Calculated properties

crystal; symmetry; system; functional; result
Al3Rh2Nb; P4/mmm; -1% biaxial strain in the (001) plane; PET-OMat-S (machine-learned potential); volume per atom 14.5 Å3/atom
Cr2HfSiC4; P3m1; -; WC; density of electronic states g(E) within roughly 0.2 eV on either side of the Fermi level 0.492 states/eV per atom